{"compound": "KOsOBr4", "space_group": "C2/m", "system": "sheet, 2 layers", "method": "rVV10", "remark": "doubtful", "cleaving energy [J/m2]": 0.32}
{"compound": "Ag5Al7", "space_group": "Pm", "system": "gold replacing silver (site 4 of 5), 1 out of 10", "method": "HSE06", "density of states within about 0.4 eV of the Fermi energy [states/eV per atom]": 0.271}